compound; space group; system; method; result
ordered In0.6Al0.4P(11-20) surface; #160; slab thickness = 4.0 Å; PBEsol; "avg. NN distance r_NN 2.392 Å; distance between the top and bottom atomic planes of the slab 2.677 Å; minimum distance between any two atoms 2.293 Å"
rock salt zinc oxide(001) surface; -; slab thickness = 10.8 Å; PBE; "avg. NN distance r_NN 2.156 Å; distance between the top and bottom atomic planes of the slab 8.704 Å; minimum distance between any two atoms 2.137 Å"
ordered Zr0.5Ti0.5Si(100) surface; #11; slab thickness = 15.4 Å; PBEsol; "avg. NN distance r_NN 2.541 Å; distance between the top and bottom atomic planes of the slab 13.91 Å; minimum distance between any two atoms 2.425 Å"
hafnium(0001) surface; #191; slab thickness = 16.2 Å; LDA; "avg. NN distance r_NN 2.843 Å; distance between the top and bottom atomic planes of the slab 14.78 Å; minimum distance between any two atoms 2.806 Å"
tantalum nitride; -; (11-20)-oriented slab, ≈7 Å thick, Ta → W substitution at the outermost Ta sites; PBEsol; "avg. NN distance r_NN 2.123 Å; out-of-plane distance between the outermost atoms 5.555 Å; distance from a substituent to the closest unsubstituted atom of the slab 2.030 Å"
Cu2Al3(10-10) surface; #164; slab thickness = 14.4 Å; PBE; "avg. NN distance r_NN 2.481 Å; distance between the top and bottom atomic planes of the slab 13.33 Å; minimum distance between any two atoms 2.463 Å"
TiP-type HfAs(11-20) surface; #194; slab thickness = 7.5 Å; PBEsol; "avg. NN distance r_NN 2.597 Å; distance between the top and bottom atomic planes of the slab 6.271 Å; minimum distance between any two atoms 2.544 Å"
BeSiCTe; #160; atomically thin sheet, 2L; PBE+D3(BJ); "avg. NN distance r_NN 2.020 Å; out-of-plane distance between the outermost atoms 9.745 Å; mean layer spacing 6.265 Å"
HfTiO4; P21/m; (010) surface, 5.5 Å film; PBE; "avg. NN distance r_NN 1.869 Å; distance between the top and bottom atomic planes of the slab 4.810 Å; minimum distance between any two atoms 1.791 Å"
BiSbTe3; #8; atomically thin sheet, 2L; PBE+D3(BJ); "avg. NN distance r_NN 3.036 Å; out-of-plane distance between the outermost atoms 17.63 Å; mean layer spacing 10.11 Å"
ordered Zr0.5Ti0.5C(110) surface; #123; slab thickness = 9.1 Å; PBE; "avg. NN distance r_NN 2.192 Å; distance between the top and bottom atomic planes of the slab 6.904 Å; minimum distance between any two atoms 2.077 Å"
corundum-type titanium(III) oxide(0001) surface; #167; slab thickness = 7.0 Å; PBE; "avg. NN distance r_NN 1.928 Å; distance between the top and bottom atomic planes of the slab 5.646 Å; minimum distance between any two atoms 1.833 Å"